crystal  space group  functional  K0 [GPa]
Cu2BaGeS4  P3_121, No. 152  r²SCAN+rVV10  67
AgCoHf4  P4/mmm, No. 123  r²SCAN  125
Tl3VO4  Imm2  r²SCAN+rVV10  34
Sc3Hf4N8  C2/m  r²SCAN  221